First-principles data

| Compound | Functional | Adatom–Cu bond length (shortest) at the lowest-barrier diffusion transition state [Å] | Height above the topmost atom of the clean surface at the saddle point of the lowest-barrier hop [Å] | Bader charge at the transition state of the lowest-barrier hop [e] | Adatom spin moment magnitude (Hirshfeld) at the lowest-barrier hopping saddle point [Bohr magnetons] |
|---|---|---|---|---|---|
| one adsorbed Y atom on an Cu(100) substrate | r²SCAN+rVV10 | 2.51 | 1.96 | 1.39 | 0.00 |